{"compound": "(101)-oriented α-cristobalite SiO2 with 4.9 × 10¹⁴ surface F atoms/cm²", "system": "Si atom (bonded to 2 N and 2 C) of intact adsorbed SiMe2(NMe2)2, coverage 0.61 × 10¹⁴ cm⁻²", "method": "r2SCAN ΔSCF on r2SCAN+rVV10 geometries", "remark": "not checked against measurements", "silicon 2p3/2 binding energy minus that of silicon bonded to 2 nitrogen and 2 carbon atoms in gaseous SiMe2(NMe2)2 [eV]": 1.39, "initial-state part of the Si 2p3/2 shift (relative to Si bonded to 2 N and 2 C in gaseous SiMe2(NMe2)2) [eV]": 2.02, "final-state (screening) part of the Si 2p3/2 shift (relative to Si bonded to 2 N and 2 C in gaseous SiMe2(NMe2)2) [eV]": -0.63}
{"compound": "HfO2(-111) (monoclinic, hydroxylated, 2.3 terminal OH nm⁻² + 2.3 bridging OH nm⁻²)", "system": "Si atom (bonded to 4 Br, and to 2 O of the surface) of intact adsorbed SiBr4, coverage 0.76 × 10¹⁴ cm⁻²", "method": "r2SCAN ΔSCF on r2SCAN+rVV10 geometries", "remark": "not checked against measurements; partly dissociated, with a bond stretched by over 18%; at best metastable, as a reacted form is lower", "ΔEB(Si 2p3/2) relative to Si bound to 4 Br in SiBr4(g) [eV]": -1.82, "initial-state contribution to the Si 2p3/2 core-level shift relative to Si bonded to 4 Br in gas-phase SiBr4 [eV]": -0.67, "final-state term of ΔBE(Si 2p3/2) vs. gas-phase SiBr4 (reference Si bonded to 4 Br) [eV]": -1.15}
{"compound": "hydroxylated anatase TiO2(001), with 4.7 terminal OH per nm²", "system": "Si atom (in C4H13N2Si; bonded to H and 2 N, and to O of the surface) of the adsorbed product of the step O-H* + SiH(NMe2)3 → O-SiH(NMe2)2* + HNMe2, coverage 0.78 per nm²", "method": "PBEsol ΔSCF on r2SCAN+rVV10 geometries", "remark": "not checked against measurements; the real surface's full reconstruction is left out; the product may have lower forms", "core-level Si 2p3/2 binding-energy shift relative to Si bonded to H and 3 N in gaseous SiH(NMe2)3 [eV]": 0.63}
{"compound": "Ir(111), with a quarter layer of O in fcc hollows (2×2)", "system": "Si atom (bonded to F and 3 C) of intact adsorbed SiMe3F, coverage 0.98 per nm²", "method": "PBEsol ΔSCF on r2SCAN+rVV10 geometries", "remark": "not checked against measurements; the hole is probably overscreened in this small cell", "core-level Si 2p3/2 binding-energy shift (relative to Si bonded to F and 3 C in gaseous SiMe3F, after adding the adsorbate-free surface's work function) [eV]": -0.33}